## cubic RbCdF3 (space group Pm-3m), In substituting for Cd, 1 in 7
DFT-PBEsol results
substitution energy: 0.09 eV

## low-temperature orthorhombic CuLa₂O₄, substitutional aluminum impurity at the copper site, substitution level 1/4
r²SCAN+SOC results
remark: doubtful: it includes the strain energy of another functional's geometry
substitution energy: -5.29 eV

## Au₄Si (space group C222₁), substitutional germanium impurity at the silicon site, substitution level 1/6
MACE-MPA-0 (machine-learned potential) results
remark: doubtful
substitution energy: 0.35 eV

## Al₃AgTi₂ (space group R3̄m), substitutional silicon impurity at the aluminum site, substitution level 1/12
r²SCAN+D3(BJ) results
remark: doubtful: it includes the strain energy of another functional's geometry
substitution energy: 0.07 eV

## trirutile Ta₂MgO₆, substitutional cadmium impurity at the tantalum site, substitution level 1/8
DFT-PBEsol results
remark: doubtful
substitution energy: 11.88 eV

## BaSF (space group C2/m), substitutional cesium impurity at the barium site, substitution level 1/8
DFT-PBEsol results
substitution energy: 3.35 eV

## CrMo₃ (space group Pm3̄n), substitutional cobalt impurity at the chromium site, substitution level 1/8
DFT-r2SCAN results
substitution energy: -0.13 eV

## RhZr₆Sb₂ (space group P31m), substitutional indium impurity at the antimony site, substitution level 1/6
DFT-PBEsol results
substitution energy: 1.54 eV

## ScHf2Zr4Ti (space group P4/mmm), Pb substituting for Ti, 1 in 4
DFT-PBEsol results
substitution energy: -0.81 eV

## BaSi₂ (space group P6/mmm), substitutional potassium impurity at the barium site, substitution level 1/12
r²SCAN+SOC results
substitution energy: 1.47 eV

## In₂Pt₃ (space group P6₃/mmc), substitutional cadmium impurity at the indium site (site 2 of 3), substitution level 1/16
DFT-PBEsol results
remark: doubtful
substitution energy: 0.74 eV

## Al₃Cu₂ (space group P3̄m1), substitutional lithium impurity at the aluminum site (6-fold site), substitution level 1/18
DFT-r2SCAN results
remark: doubtful
substitution energy: -0.63 eV

## BaRh2In9 (space group P6/mmm), Pd substituting for Rh, 1 in 4
DFT-PBEsol results
substitution energy: 0.27 eV

## ordered ZnS₀.₅Se₀.₅ (space group Cm), substitutional tellurium impurity at the sulfur site (site 1 of 3), substitution level 1/9
DFT-PBEsol results
substitution energy: 1.01 eV

## Sb₄Te₃ (space group R3̄m), substitutional chromium impurity at the antimony site (3-fold site), substitution level 1/16
DFT-HSE06 results
remark: doubtful: it includes the strain energy of another functional's geometry
substitution energy: 0.63 eV

## GeF2 (space group P212121), Bi substituting for Ge, 1 in 8
rVV10 results
substitution energy: 1.25 eV

## MnIn2GeO6 (space group R3), Ga substituting for Mn, 1 in 4
DFT-PBEsol results
substitution energy: -0.24 eV

## Mo₃WSe₄Te₄ (space group Pmm2), substitutional indium impurity at the molybdenum site (site 3 of 3), substitution level 1/6
rVV10 results
remark: doubtful
substitution energy: 3.35 eV

## AuBe₁₂ (space group I4/mmm), substitutional copper impurity at the gold site, substitution level 1/4
AM05 results
remark: doubtful: it includes the strain energy of another functional's geometry
substitution energy: 0.42 eV

## Co₆MgP₄ (space group P6̄m2), substitutional antimony impurity at the phosphorus site (9-fold site), substitution level 1/12
DFT-PBEsol results
substitution energy: 3.29 eV

## HgTe (space group F4̄3m), substitutional bismuth impurity at the mercury site, substitution level 1/16
DFT (LDA) results
remark: doubtful: it includes the strain energy of another functional's geometry
substitution energy: 1.09 eV

## TaCaAs₂ (space group R3̄m), substitutional barium impurity at the calcium site, substitution level 1/7
PET-OMat-S (machine-learned potential) results
substitution energy: 0.83 eV

## SnFe₃Mg₂ (space group R3̄m), substitutional lead impurity at the magnesium site, substitution level 1/8
MACE-MPA-0 (machine-learned potential) results
substitution energy: 1.08 eV

## RuNi2Al3 (space group P-3m1), Si substituting for Al (next to 6 Ni and 2 Ru), 1 in 18
BEEF-vdW results
substitution energy: 0.43 eV